DFT results

Be3CoTi4 (R-3m), (02-21) slab | r2SCAN | work function φ: 3.7 eV
Fe3ScSi2 (P6/mmm), (21-30) slab | r2SCAN | work function φ: 3.8 eV